Calculated properties

Calculations on BiFeO3 (space group R-3c) with HSE06 hybrid DFT (remark: doubtful: it includes the strain energy of another functional's geometry) yield a ΔEf of -1.34 eV per atom.
With r2SCAN meta-GGA, we obtain for Sr2Mg2Zn3CuSi4 (space group Cm) a ΔEf of -0.30 eV per atom.
With DFT (PBEsol), we obtain for L21 YCu2In a ΔEf of -0.35 eV per atom.
Calculations on Pd at the Al position in rhombohedral BiAlO3 (space group R3c) (1 in 8) with r2SCAN meta-GGA yield a total magnetization of the cell of 1 μ_B and a maximum local spin moment of 0.614 μ_B.
With TM, we obtain for the (010) surface of HfGa2 (space group Cmmm) (12.7 Å film) a density of states within about 0.2 eV of the Fermi energy of 0.328 states/eV per atom.
With HSE06 hybrid DFT, we obtain for Sc3Zn7Ga2 (100) (space group C2/m) (8.5 Å film) a WF of 3.70 eV.
With r2SCAN+rVV10, we obtain for BaCF (010) (space group C2/m) (4.3 Å film) an electron affinity of 1.13 eV.
Calculations on Pb at the Ir position in Nb3Ir (space group Pm-3n) (1 in 8) with HSE06 hybrid DFT (remark: doubtful: it includes the strain energy of another functional's geometry) yield a substitution energy of 3.15 eV.
Calculations on Si at the P position in B4PAs2Sb (space group Pmm2) (1 in 8) with HSE06 hybrid DFT yield a substitution energy of 1.32 eV.
With HSE06 hybrid DFT, we obtain for Cs2LiAgBr4 (space group P4mm) a theoretical bandgap of 3.30 eV.
With DFT (PBEsol), we obtain for a neutral Mg vacancy (site 2 of 3) in Ba2Mg4In3Ga (space group P-4m2) (30-atom cell) (remark: doubtful: the average over energy may be far from the value at the Fermi level itself, and can even change the other way) a density of states within about 0.4 eV of the Fermi energy of 0.591 states/eV per atom.
Calculations on a neutral Si vacancy (next to 5 Ni, 2 Ru and 6 Si) in RuNi3Si4 (space group R3) (32-atom cell, from the pure elements) with PET-OMat-S (machine-learned potential) yield a defect formation enthalpy ΔHf of 0.44 eV.